formula; symmetry; case; theory; result
InGaBi2; I-42d, no. 122; (110)-oriented surface, t_film = 9.2 Å; DFT (r2SCAN); "mean distance to the nearest neighbour 2.788 Å; distance between the film's outermost nuclei 7.779 Å; shortest distance between two atoms 2.728 Å"
Pt2GeBi; Pbcm; (010) surface, 7.3 Å film; DFT-PBEsol; "mean distance to the nearest neighbour 2.575 Å; distance between the film's outermost nuclei 6.058 Å; shortest distance between two atoms 2.479 Å"
TiMo4; R-3m, no. 166; (0001)-oriented surface, t_film = 13.6 Å; DFT (r2SCAN); "mean distance to the nearest neighbour 2.614 Å; distance between the film's outermost nuclei 12.18 Å; shortest distance between two atoms 2.458 Å"
MnFe3Ni2; P4mm, no. 99; (110)-oriented surface, t_film = 8.0 Å; DFT-PBEsol; "mean distance to the nearest neighbour 2.382 Å; distance between the film's outermost nuclei 6.164 Å; shortest distance between two atoms 2.341 Å"
HfPdCuSi2; I-4m2, no. 119; (100)-oriented surface, t_film = 5.6 Å; DFT (r2SCAN); "mean distance to the nearest neighbour 2.419 Å; distance between the film's outermost nuclei 4.144 Å; shortest distance between two atoms 2.260 Å"
Cs2Cd2SPo2; C2/m, no. 12; (010)-oriented surface, t_film = 7.1 Å; hybrid DFT (HSE06); "mean distance to the nearest neighbour 2.855 Å; distance between the film's outermost nuclei 5.240 Å; shortest distance between two atoms 2.417 Å"
YSc2Pd3; P4/mmm, no. 123; (110)-oriented surface, t_film = 4.7 Å; DFT (r2SCAN); "mean distance to the nearest neighbour 2.668 Å; distance between the film's outermost nuclei 2.607 Å; shortest distance between two atoms 2.620 Å"
YSc2Al; P4mm, no. 99; (110)-oriented surface, t_film = 7.0 Å; DFT (r2SCAN); "mean distance to the nearest neighbour 2.989 Å; distance between the film's outermost nuclei 5.062 Å; shortest distance between two atoms 2.859 Å"
MgLa2O4; Cmce, no. 64; (110)-oriented surface, t_film = 7.5 Å; hybrid DFT (HSE06); "mean distance to the nearest neighbour 2.117 Å; distance between the film's outermost nuclei 6.918 Å; shortest distance between two atoms 1.960 Å"
Sb2AsSe2; C2/m, no. 12; 2D slab, thickness of 2 layers; HSE06+D3; "mean distance to the nearest neighbour 2.544 Å; height between the outermost atoms 8.272 Å; mean spacing of the layers 5.511 Å"
Ta2Mo; P-3m1, no. 164; (10-10)-oriented surface, t_film = 11.9 Å; DFT (r2SCAN); "mean distance to the nearest neighbour 2.679 Å; distance between the film's outermost nuclei 10.26 Å; shortest distance between two atoms 2.546 Å"
TiRhCu2; I4/mmm, no. 139; (100)-oriented surface, t_film = 5.3 Å; DFT (r2SCAN); "mean distance to the nearest neighbour 2.483 Å; distance between the film's outermost nuclei 3.536 Å; shortest distance between two atoms 2.454 Å"